DFT results

rev-vdW-DF2//r2SCAN+rVV10 predicts that the reaction (O)2SiHCl* + H2O → (O)2SiH(OH)* + HCl (co-reactant's ligand exchange; following O-H* + SiHCl3 → O-SiHCl2* + HCl and then O-H* + O-SiHCl2* → (O)2SiHCl* + HCl; the grafted Si is bonded to two O of the surface) on amorphous SiO2 with 4.1 OH per nm² (1.45 nm² cell) (remark: not checked against measurements; one patch of a glass that a learned potential made) has an initial-state adsorption energy ΔE$_{ads}$ (negative if energetically favourable) of -0.55 eV, an E(separated products) − E(separated reactants) of -0.12 eV, an E(separated products) − E(separated reactants) at the best site found of -0.22 eV, a reaction energy ΔE$_r$ before product desorption, referenced to the separated reactants of -0.45 eV and a desorption energy E$_{des}$ of the gaseous product of 0.33 eV.